We ran HSE06 hybrid DFT on Hf₄NiGe₄ (C2/m) and found that its theoretical band gap is 0.00 eV.
When the neutral Si vacancy (8-fold site) in Co₇Ge₂Si₂ (P3m1) (33 atoms per supercell) is calculated with DFT (PBEsol), the mean outward shift of the defect site's first shell of neighbours is -0.278 Å and the largest shift of a host atom is 2.039 Å.
When Hf₂Zr₂S₅Te₃ (Pm) is calculated with rVV10, the volume is 26.5 Å³/atom.
We ran DFT (PBEsol) on a neutral Ca vacancy (3-fold site) in SrCa4Ag2 (P21/m) (28-atom cell, from the pure elements) and found that its formation energy is 1.38 eV.
We ran r2SCAN meta-GGA on the neutral Ga vacancy in FeCoGaSi (F4̄3m) (32-atom supercell, referenced to the pure elements) and found that its formation energy is 0.38 eV.
When AgIn₃ (Pm3̄m) is calculated with r2SCAN meta-GGA (remark: doubtful), the density of states within about 0.4 eV of the Fermi level is 0.395 states/eV per atom.
We ran r2SCAN meta-GGA on the neutral Ni vacancy (site 1 of 2) in CoNi₂CuAl₄ (P4mm) (32 atoms per supercell) and found that its density of states within about 0.4 eV of the Fermi level is 0.320 states/eV per atom, its spin polarisation near the Fermi level is 5.44 %, its net spin moment of the cell is 2.322 μB and its largest spin moment on one atom is 0.849 μB.
We ran BEEF-vdW on Mg₃Ru₂PtSn₃(101̄0) (P6̄2m) (film 6.5 angstroms in thickness) (remark: doubtful) and found that its density of states within about 0.2 eV of the Fermi level is 0.638 states/eV per atom.